Dion–Jacobson RbLaNb2O7 (Imma, #74), (010) facet by r2SCAN+rVV10 -> surface energy σ 0.36 J/m²
Al1 La3 O6 (Cmc2_1, #36), (221) facet by DFT-r2SCAN (remark: may be polar) -> surface energy σ 1.02 J/m²